1. ZnO(10$\bar{1}$0)-supported Ni_6 (clean surface, wurtzite phase), lowest flat-lying form: r2SCAN+rVV10 minimum Ni–Ni distance within the cluster 2.30 angstrom, shortest distance to a surface O atom 1.86 angstrom, cluster charge by Bader (QTAIM) partitioning 0.73 e, net Hirshfeld spin moment of the cluster 6.0 μ_B, E$_{adh}$ (vs. isolated cluster at its as-adsorbed geometry, positive if bound) 7.91 eV